crystal; system; theory; remark; result
Si(100)-(2×1) with one OH–H pair on every dimer, OH all on the same side of the row; one impact of a neutral 25 eV Ar atom, normal incidence (θ = 0°), target point 0.1 Å from the highest Si atom, passing 0.97 Å from H 2.0 Å above the top and 0.73 Å from O 1.5 Å above the top, slab held at 0 K, depth below the uppermost host atom (negative values above it); r2SCAN molecular dynamics; one trajectory, not a mean; "distance from the projectile to the nearest atom at 1.2 fs 2.98 Å; distance from the projectile to the nearest atom at 7.1 fs 2.38 Å; distance from the projectile to the nearest atom at 13 fs 1.87 Å; distance from the projectile to the nearest atom at 20.3 fs 1.71 Å; distance from the projectile to the nearest atom at 21.4 fs 1.70 Å; distance from the projectile to the nearest atom at 29.2 fs 2.13 Å"
V_N + 2H defect close to the Si₂N₂O/Si(001) interface; 0.2 Å on the silicon side of interface no. 1; HISS; "one site in one model; shallow levels aren't counted; the passivant doesn't stay bonded at the defect"; "charge state of lowest formation energy with EF at the silicon valence band edge 1 e; stable charge state at the Si CBM -1 e"
β-Si₃N₄(0001) (NH₂: 6.0 nm⁻², NH: 6.0 nm⁻²); "band of the Si-C stretch of CH3 bonded to Si (the lower in wavenumber of 2 such; one mode per cell) at the reacting site after the step N-H* + SiMe2(NMe2)2 → N-SiMe(NMe2)2* + CH4, 1.5 nm² supercell"; DFT (PBEsol); the product may have lower forms; bond length averaged over the stretching bonds 1.873 Å
solid Y2(OtBu)2(C5H5)4; hypothetical P21/c molecular crystal with 2 formula units in the primitive cell, packing taken from the Er analog; rev-vdW-DF2; "this method missed its lab check on differences between like compounds; melting and decomposition are ignored; this method overstates metal-organics' vapor pressures, on average over tenfold; a very soft mode may overstate the entropy and pressure; this functional's sublimation energies depend on the pseudopotentials"; "vapour pressure at 25 °C expressed as log₁₀(p/Pa) -11.0; vapour pressure at 200 °C expressed as log₁₀(p/Pa) 0.1; vapour pressure at 250 °C expressed as log₁₀(p/Pa) 1.9; vapour pressure at 300 °C expressed as log₁₀(p/Pa) 3.3; T_subl at p_sat = 1 Torr 532 K"